transition-state theory on RPBE//r2SCAN+rVV10 run on H-terminated Si(001)-(2×1) apart from the reaction site, with one subsurface Sb atom directly below the reaction site, reaction Si2H6(g) → SiH3* + SiH3* (dissociative adsorption) at the two atoms of one dimer (bare Si and bare Si), 2.36 nm² simulation cell (remark: r2SCAN+rVV10 missed its lab check on barriers; a lower path may exist) finished: base-10 logarithm of the per-site rate (s⁻¹, per free site) of barrier crossing from the gas at 1 Torr and 400 °C = -9.6, base-10 logarithm of the per-site rate (s⁻¹, per free site) of barrier crossing from the gas at 1 Torr and 600 °C = -6.9, base-10 logarithm of the per-site rate (s⁻¹, per free site) of barrier crossing from the gas at 1 Torr and 800 °C = -5.2, base-10 logarithm of the per-site rate (s⁻¹, per free site) of barrier crossing from the gas at 1 Torr and 1000 °C = -4.0
B2GP-PLYP-D3(BJ)//ωB97X-D3(BJ) run on gas-phase ion-pair formation e⁻ + HfI(NMe2)2 → Hf(NMe2)2⁺ + I⁻ + e⁻ (remark: not checked against measurements) finished: thermochemical threshold at 0 K = 6.64 eV
r2SCAN+rVV10//rev-vdW-DF2 run on Zn(C2H5)* + H* → Zn* + C2H6* on the Ni(111) surface (remark: the same calculation in rev-vdW-DF2 missed its lab check) finished: activation energy relative to the separately adsorbed reactants = 1.46 eV
r2SCAN+rVV10 run on polar orthorhombic (Pca21) HfO2, (001)-oriented film under +3% epitaxial (biaxial) strain, coherent switching in which polar and spacer layers interchange (remark: this method missed its lab check; real films switch at far lower fields) finished: intrinsic coercive field for forward switching, from the steepest slope of the energy path = 9.3 MV/cm, homogeneous-switching coercive field from the path's steepest slope, backward = 9.2 MV/cm
ωB97M-V//ωB97X-D3(BJ) run on gas-phase ion-pair formation e⁻ + SiCpMe → SiMe⁺ + Cp⁻ + e⁻ (remark: not checked against measurements) finished: thermochemical threshold at 0 K = 8.07 eV
r2SCAN+rVV10//rev-vdW-DF2 run on the reaction Ru(cymene)(tmm)* → Ru(CH2C(CH)CH2)(cymene)* + H* on Ru(0001), cymene: p-cymene, tmm: trimethylenemethane (remark: this method puts whole depositions too far uphill) finished: reaction energy with each species adsorbed separately = -3.00 eV
r2SCAN run on orthorhombic TiSi2 (titanium disilicide) (Fddd, no. 70), C54 phase, b < a < c, (001)[100] shear, all other stress components relaxed finished: elastic strain energy per atom at a shear strain of 1.4% = 0.7 meV atom⁻¹, elastic strain energy per atom at a shear strain of 3.5% = 4.3 meV atom⁻¹, elastic strain energy per atom at a shear strain of 7% = 17.3 meV atom⁻¹, elastic strain energy per atom at a shear strain of 10.5% = 39.4 meV atom⁻¹, elastic strain energy per atom at a shear strain of 14% = 70.3 meV atom⁻¹, elastic strain energy per atom at a shear strain of 17.5% = 108.8 meV atom⁻¹
transition-state theory on rev-vdW-DF2//r2SCAN+rVV10 run on β-Si3N4(0001) surface terminated with 6.0 F and 6.0 NH per nm², ligand transfer F* + Sn(acac)2 → acac* + SnF(acac), which hands acac to a top Si atom (originally bonded to 3 N and 1 F), in-plane supercell area: 1.50 nm2 (remark: r2SCAN+rVV10 missed its lab check on barriers; a lower path may exist) finished: log10 of the rate constant (s⁻¹) from the adsorbed state at 150 °C = -10.9, log10 of the rate constant (s⁻¹) from the adsorbed state at 250 °C = -6.3, log10 of the rate constant (s⁻¹) from the adsorbed state at 350 °C = -3.2
harmonic transition-state theory on rev-vdW-DF2 run on scission of RhCl(PF3)* into Rh(PF3)* and Cl* on Si-terminated MnP-type RhSi(011) (cell axes ordered b < a < c) (remark: this method missed its lab check on barriers) finished: log10 of the rate constant of the forward reaction in s⁻¹ at 200 °C = 9.2, log10 of the rate constant of the forward reaction in s⁻¹ at 300 °C = 9.8, log10 of the rate constant of the forward reaction in s⁻¹ at 400 °C = 10.2, log10 of the reverse rate constant in s⁻¹ at 300 °C, per site at unit coverages = 8.5
HSE06 (partly with r2SCAN force constants) + T-matrix and Boltzmann transport run on zinc-blende GaP (F-43m), interstitial O, charge -2, no free-carrier scattering, 1e20 defects/cm³ (remark: the same calculation in r2SCAN missed its lab check on dopants that give free carriers; the defect's scattering is probably a little low) finished: κ_lat at 300 K with boundary scattering (L = 20 nm) = 5.82 W/(m·K), κ_lat at 300 K with boundary scattering (L = 100 nm) = 11.7 W/(m·K), κ_lat at 300 K with boundary scattering (L = 1000 nm) = 22.7 W/(m·K)
optB88-vdW//rev-vdW-DF2 run on CH3CH(O)CH2NCH adsorbed on Ni-terminated δ-Ni2Si(100) (axes b < a < c) (remark: the same calculation in rev-vdW-DF2 missed its lab check) finished: formation energy w.r.t. CH4(g) + NH3(g) + H2O(g) + H2(g) = 3.13 eV
transition-state theory on r2SCAN+rVV10 run on vitreous ZrO2, reaction Zr-O + H2O → Zr-OH + H-O of one molecule with one Zr-O bond, for one 1.96 Å Zr–O bond selected for low product energy, attacked Zr coordinated by 6 O, leaving O by 2 Zr, Zr–O–Zr angle 146° (remark: not checked against measurements; a learned potential made the glass; other bonds change too; the search is unsure in glasses with a metal; the attacked bond doesn't fully break; no tunnelling or back reaction) finished: log10 of the reaction rate constant k in s⁻¹ at 400 °C, starting from the molecular precursor state beside the bond = 9.8, base-10 logarithm of the per-bond reaction rate in s⁻¹ under equilibrium with the gas phase (p = 1 bar, T = 400 °C) = 6.7, log10 of the reaction rate constant k in s⁻¹ at 900 °C, starting from the molecular precursor state beside the bond = 11.3, base-10 logarithm of the per-bond reaction rate in s⁻¹ under equilibrium with the gas phase (p = 1 bar, T = 900 °C) = 5.9